First-principles data

With harmonic transition-state theory on optB88-vdW//rev-vdW-DF2, we obtain for the dissociation of adsorbed CH$_2$CH(CH$_2$)O into adsorbed CH$_2$CHCH$_2$ and O on Rh(100) (remark: the same calculation in rev-vdW-DF2 missed its lab check on barriers) a log10 k$_f$(200 °C) in s⁻¹ of 7.8, a log10 k$_f$(300 °C) in s⁻¹ of 8.8, a log10 k$_f$(400 °C) in s⁻¹ of 9.6 and a log10 k$_b$ (s⁻¹ per site, unit coverages) at 300 °C of 1.5.
With harmonic transition-state theory on optB88-vdW//rev-vdW-DF2, we obtain for the reaction Ir(cod)(Cp)* → Ir(Cp)* + cod* on Ir(100) (cod: 1,5-cyclooctadiene) (remark: the same calculation in rev-vdW-DF2 missed its lab check on barriers; only an estimate, as no saddle converged) a log10 k$_f$(200 °C) in s⁻¹ of -17.8, a log10 k$_f$(300 °C) in s⁻¹ of -12.5, a log10 k$_f$(400 °C) in s⁻¹ of -8.7, a log10 k$_b$ (s⁻¹ per site, unit coverages) at 300 °C of -41.6 and a log10 of the reaction probability per gas-surface collision at 300 °C of -15.1.
With harmonic transition-state theory on RPBE//rev-vdW-DF2, we obtain for the decomposition step of surface-bound cyclic C(CH$_2$CH$_3$)(SiI$_2$)CHCHCHCH to cyclic C(CH$_2$CH$_3$)(SiI)CHCHCHCH plus adsorbed I on Co/Si-terminated CoSi$_2$(110) a log10 k$_f$(200 °C) in s⁻¹ of 13.0, a log10 k$_f$(300 °C) in s⁻¹ of 13.1, a log10 k$_f$(400 °C) in s⁻¹ of 13.1 and a log10 k$_b$ (s⁻¹ per site, unit coverages) at 300 °C of 8.5.
With harmonic transition-state theory on rev-vdW-DF2, we obtain for Si$_2$H$_6$* → SiH$_3$SiH$_2$* + H* on CoSi(100) (Co/Si-terminated) with 3.2 nm⁻² of preadsorbed N,N'-dimethylacetamidinate (1.56 nm² cell, Me-amd: N,N'-dimethylacetamidinate) (remark: this method missed its lab check on clean surfaces' barriers; it may split as it lands; the layer has a lower arrangement that the search missed) a log10 k$_f$(200 °C) in s⁻¹ of 12.5, a log10 k$_f$(300 °C) in s⁻¹ of 12.6 and a log10 k$_f$(400 °C) in s⁻¹ of 12.8.
With harmonic transition-state theory on optB88-vdW//rev-vdW-DF2, we obtain for the reaction Ni(iPr-amd)2* → Ni(CH3CH(CH3)NC(CH2)NCH(CH3)CH3)(iPr-amd)* + H* on Ni/Si-terminated NiSi(111) precovered with 2.6 H per nm² (1.54 nm² cell, iPr-amd: N,N'-diisopropylacetamidinate) (remark: the same calculation in rev-vdW-DF2 missed its lab check on clean surfaces' barriers; the layer rearranges into a higher form than its reference, and a lower one may exist; the barrier may be far too high, as the path may not begin at the reactant's lowest pose; may be too fast, as any rise to the separated fragments isn't counted) a log10 k$_f$(200 °C) in s⁻¹ of -4.1, a log10 k$_f$(300 °C) in s⁻¹ of -1.1 and a log10 k$_f$(400 °C) in s⁻¹ of 0.9.
Calculations on the reaction Hf(N(CH3)2)2(NH2)(Cp)* → Hf(HN(CH3)2)(N(CH3)2)Cp(NH)* on Hf/N-terminated HfN(100) with harmonic transition-state theory on r2SCAN+rVV10//rev-vdW-DF2 (remark: the same calculation in rev-vdW-DF2 missed its lab check on barriers; a much lower path may exist) yield a log10 k$_f$(200 °C) in s⁻¹ of -4.0, a log10 k$_f$(300 °C) in s⁻¹ of -0.9, a log10 k$_f$(400 °C) in s⁻¹ of 1.3 and a 300 °C reverse rate constant, log10(k/s⁻¹) of 5.8.
With harmonic transition-state theory on RPBE//rev-vdW-DF2, we obtain for the reaction PH* → H* + P* on Cu(111) a log10 k$_f$(200 °C) in s⁻¹ of 9.0, a log10 k$_f$(300 °C) in s⁻¹ of 9.7, a log10 k$_f$(400 °C) in s⁻¹ of 10.2 and a log10 k$_b$ (s⁻¹ per site, unit coverages) at 300 °C of 9.5.
With harmonic transition-state theory on RPBE//rev-vdW-DF2, we obtain for the reaction Sc(Me-amd)3* → Sc(Me-amd)2* + Me-amd* on Al/Sc-terminated Al3Sc(111) precovered with 6.9 CH3 per nm² (2.03 nm² cell, Me-amd: N,N'-dimethylacetamidinate) (remark: the layer rearranges into a higher form than its reference, and a lower one may exist; no saddle, and the path may rise further; may be too fast, as any rise to the separated fragments isn't counted; the reactant is unbound in this method, so this means little) a log10 k$_f$(200 °C) in s⁻¹ of -28.0, a log10 k$_f$(300 °C) in s⁻¹ of -21.7 and a log10 k$_f$(400 °C) in s⁻¹ of -17.4.
Calculations on SiFI3(ads) → SiI3(ads) + F(ads) on clean Si-terminated ZrSi2(021), axes c < a < b with harmonic transition-state theory on r2SCAN+rVV10//rev-vdW-DF2 (remark: the same calculation in rev-vdW-DF2 missed its lab check on barriers; the path may rise further; only an estimate, as no saddle converged; further bonds break past the saddle) yield a log10 k$_f$(200 °C) in s⁻¹ of 12.2, a log10 k$_f$(300 °C) in s⁻¹ of 12.2, a log10 k$_f$(400 °C) in s⁻¹ of 12.1, a log10 k$_b$ (s⁻¹ per site, unit coverages) at 300 °C of 1.5 and a log10 of the reaction probability per gas-surface collision at 300 °C of 0.0.
Calculations on the reaction Rh(CH2CHCH2)(CO)2* → Rh(CH2CHCH2)(CO)* + CO* on Si-terminated MnP-type RhSi(011) (axes b < a < c) precovered with 3.8 N(CH3)2 per nm² (surface cell area 1.58 nm²) with harmonic transition-state theory on optB88-vdW//rev-vdW-DF2 (remark: the same calculation in rev-vdW-DF2 missed its lab check on clean surfaces' barriers; may be too fast, as any rise to the separated fragments isn't counted) yield a log10 k$_f$(200 °C) in s⁻¹ of 4.6, a log10 k$_f$(300 °C) in s⁻¹ of 6.1, a log10 k$_f$(400 °C) in s⁻¹ of 7.1 and a log10 of the reactive sticking coefficient at 300 °C, neglecting site blocking by the layer of 0.0.
With harmonic transition-state theory on RPBE//rev-vdW-DF2, we obtain for the reaction Al(CH3CH(CH2)CH3)2(MeCp)* → Al(CH3CH(CH2)CH3)(MeCp)* + CH3CH(CH2)CH3* on Al-terminated D023-ZrAl3(110) (remark: the reactant is unbound in this method, so this means little) a log10 k$_f$(200 °C) in s⁻¹ of 11.8, a log10 k$_f$(300 °C) in s⁻¹ of 12.0 and a log10 k$_f$(400 °C) in s⁻¹ of 12.1.
With harmonic transition-state theory on rev-vdW-DF2, we obtain for the reaction Hf(cyclo[C(CH2)CHCHCHCH])(CH3O)(MeCp)(CH3)* → Hf(CH3O)(MeCp)(CH3)* + cyclo[C(CH2)CHCHCHCH]* on Si-terminated HfSi(210) (axes b < c < a) (remark: this method missed its lab check on barriers; an adsorbate's ring lies on the surface, and has nearly left its metal) a log10 k$_f$(200 °C) in s⁻¹ of 7.8, a log10 k$_f$(300 °C) in s⁻¹ of 8.6 and a log10 k$_f$(400 °C) in s⁻¹ of 9.2.
Calculations on the reaction Ni(Me-amd)* → Ni* + Me-amd* on Al-terminated NiAl(100) (Me-amd: N,N'-dimethylacetamidinate) with harmonic transition-state theory on rev-vdW-DF2 (remark: this method missed its lab check on barriers; an earlier saddle may be higher) yield a log10 k$_f$(200 °C) in s⁻¹ of 7.6, a log10 k$_f$(300 °C) in s⁻¹ of 8.6, a log10 k$_f$(400 °C) in s⁻¹ of 9.3 and a log10 k$_b$ (s⁻¹ per site, unit coverages) at 300 °C of 6.3.
With harmonic transition-state theory on RPBE//rev-vdW-DF2, we obtain for the reaction CH$_3$CH$_2$I* → CH$_3$CHI* + H* on Ru(0001) precovered with 0.6 p-cymene per nm² (1.59 nm² cell, cymene: p-cymene) (remark: only an estimate, as no saddle converged; further bonds break past the saddle) a log10 k$_f$(200 °C) in s⁻¹ of -3.6, a log10 k$_f$(300 °C) in s⁻¹ of -0.7 and a log10 k$_f$(400 °C) in s⁻¹ of 1.4.
Calculations on the reaction SiCl* → Cl* + Si* on Si-terminated TaSi2(10-12) precovered with 11.8 Si per nm² (surface cell area 1.53 nm²) with harmonic transition-state theory on r2SCAN+rVV10//rev-vdW-DF2 (remark: the same calculation in rev-vdW-DF2 missed its lab check on clean surfaces' barriers; the surface itself rearranges; the layer rearranges into a higher form than its reference, and a lower one may exist) yield a log10 k$_f$(200 °C) in s⁻¹ of 3.9, a log10 k$_f$(300 °C) in s⁻¹ of 5.4, a log10 k$_f$(400 °C) in s⁻¹ of 6.5 and a log10 k$_b$ (s⁻¹ per site, unit coverages) at 300 °C of 2.9.
With harmonic transition-state theory on r2SCAN+rVV10//rev-vdW-DF2, we obtain for the reaction SiCl4* → SiCl3* + Cl* on Si-terminated Mo3Si(110) precovered with 3.0 CO per nm² (1.35 nm² cell) (remark: the same calculation in rev-vdW-DF2 missed its lab check on clean surfaces' barriers; DFT didn't follow the whole path; may be too fast, as any rise to the separated fragments isn't counted) a log10 k$_f$(200 °C) in s⁻¹ of 7.4, a log10 k$_f$(300 °C) in s⁻¹ of 8.2 and a log10 k$_f$(400 °C) in s⁻¹ of 8.8.